r2SCAN meta-GGA predicts that BiZnInF6 [P312, no. 149] has a m_e* of 2.90 m₀.

r2SCAN+rVV10 gives C12H8N6O2S [C2/c, no. 15] a m_e* of 2.50 m₀.

r2SCAN meta-GGA predicts that Chevrel-phase ThMo6S8 has a m_e* of 1.30 m₀.

r2SCAN meta-GGA predicts that K3Ta3Si2O13 [P-62m, no. 189] has a m_e* of 1.20 m₀.

r2SCAN meta-GGA predicts that AgRhMo2O8 [P-3m1, no. 164] has a m_e* of 2.90 m₀.

r2SCAN meta-GGA gives Ca2AlTiSi2O9F [P1, no. 1] a m_e* of 4.30 m₀.

r2SCAN meta-GGA predicts that CaRuF6 [R-3, no. 148] has a m_e* of 18.00 m₀.

r2SCAN+rVV10 predicts that FrNdZnSe3 [Cmcm] has a m_e* of 0.45 m₀.

r2SCAN meta-GGA predicts that Mg2ZnMoN4 [I-42m, no. 121] has a m_e* of 0.56 m₀.

r2SCAN meta-GGA gives Hg7P6Br4 [P21/c, no. 14] a m_e* of 0.51 m₀.

r2SCAN meta-GGA gives bismuth tantalate [C2/c, no. 15] a m_e* of 1.70 m₀.

r2SCAN+U gives NbVO4 [Cmm2, no. 35] a m_e* of 1.00 m₀.

r2SCAN+rVV10 predicts that BaGdCuSeS2 [Cmcm] has a m_e* of 0.69 m₀.

r2SCAN meta-GGA predicts that SrMg2(AsO4)2 [P-1, no. 2] has a m_e* of 0.45 m₀.

r2SCAN+rVV10 gives Na4Ba2SrAs4 [Immm, no. 71] a m_e* of 0.50 m₀.

r2SCAN+U+rVV10 predicts that C16H20MnN2O18 [P-1] has a m_e* of 19.00 m₀.

r2SCAN meta-GGA gives Sr4Nb3O10(PO4) [P1] a m_e* of 2.80 m₀.

r2SCAN meta-GGA gives RbTmMo2O8 [C2/c, no. 15] a m_e* of 4.60 m₀.

r2SCAN meta-GGA gives wadeite (K2ZrSi3O9) a m_e* of 0.56 m₀.

r2SCAN+rVV10 predicts that SrMgSnSe4 [Fdd2, no. 43] has a m_e* of 1.80 m₀.

r2SCAN+U gives Mn5SnO8 [C2] a m_e* of 0.41 m₀.

r2SCAN+rVV10 predicts that CuVO4 [Imma, no. 74] has a m_e* of 2.90 m₀.

r2SCAN+U predicts that Pb2CoTeO6 [P-1, no. 2] has a m_e* of 0.64 m₀.

r2SCAN meta-GGA gives CsNaRe2O8 [P-3m1, no. 164] a m_e* of 10.00 m₀.